DFT results

We ran r2SCAN with HSE06 band edges on O_i in Cd3ZnO4 in Pmn2_1, #31 and found that its number of unpaired electrons in the +1 charge state is 1 and its number of unpaired electrons in the 0 charge state is 0.00.
When the (01-12) surface of La3ZnN in R-3c (ending in La over N) is calculated with r2SCAN+rVV10, the work function is 2.81 eV.
When the (011) surface of Sr2Ti2O5 in Imma (ending in Ti over O, Sr, TiO2, O, Sr and TiO2) is calculated with DFT (r2SCAN), the work function is 2.87 eV.
When the (10-10) surface of TiTaGeC in P63mc (ending in Ge (out of TiTaGe) over TiTa (out of TiTaGe) and 2 C) is calculated with DFT (r2SCAN), the work function is 3.88 eV.
When an isolated Te impurity in D022 titanium trialuminide is calculated with DFT (r2SCAN) (remark: it replaces Al), the solution energy referenced to the solute chemical potential at saturation is 1.21 eV and the misfit volume ΔV is 6.9 Å³ per solute atom.
We ran r2SCAN+rVV10 with HSE06 band edges on Li_Ca in LiCaYBr6 in P-31c, #163 (remark: further charges may be stable) and found that its acceptor ionization energy (0/−) is 1.14 eV and its (0/−) defect level below the bottom of the conduction band is 4.08 eV.
We ran hybrid DFT (HSE06) on a β-barium metaphosphate(001) slab (O termination above O and P, from the bulk band edges) and found that its ionization potential is 8.52 eV.
When Va_Bi in CaBi6V4O20 in P-1, #2 (2i site, fractional coordinates 0.35, 0.13, 0.52, growth regime where this defect forms most readily) is calculated with r2SCAN with HSE06 band edges, the midgap formation energy is 1.72 eV.
When Cd on Ga's site next to a vacancy of N in wurtzite GaN in P63mc is calculated with hybrid DFT (HSE06), the association energy (energy released on pairing) for Fermi level at the valence band maximum is 1.69 eV, the association energy (energy released on pairing) for Fermi level in the middle of the gap is 1.77 eV, the association energy (energy released on pairing) for Fermi level at the conduction band minimum is 1.66 eV and the association energy (energy released on pairing) for neutral defects is 4.39 eV.
We ran r2SCAN with HSE06 band edges on Ga vacancy in MgGa2O4 in P4122 (site 4b at 0.5 0.24 0, in the growth that favours it most) and found that its energy of formation for net charge +3 with the electron chemical potential at the VBM is 4.64 eV, its energy of formation for net charge -2 with the electron chemical potential at the VBM is 9.57 eV and its energy of formation for net charge -3 with the electron chemical potential at the VBM is 12.81 eV.
When an Er3CuSnS7(10-10) slab in P6_3, #173 (S termination above S and Er, from the bulk band edges) is calculated with hybrid DFT (HSE06) (remark: 4f levels left out), the ionization potential is 6.20 eV.
When a TaNb5Sb2(100) slab in P-4m2, #115 (Nb termination above TaNbSb) is calculated with DFT (r2SCAN), the work function is 3.59 eV.